{"formula": "Fe5Pt4Pd", "sg": "Pmmm", "case": "at 4 GPa", "xc": "DFT-PBEsol", "D(E) averaged from about 0.2 eV below to about 0.2 eV above E_F [states/eV per atom]": 0.634, "DOS spin polarization near E_F [%]": -37.35, "largest local spin magnetic moment μ_spin [μB]": 2.848}
{"formula": "tetragonal YPt2B2C", "sg": "I4/mmm", "case": "-1% uniaxial strain parallel to [001]", "xc": "mBEEF", "D(E) averaged from about 0.2 eV below to about 0.2 eV above E_F [states/eV per atom]": 0.319}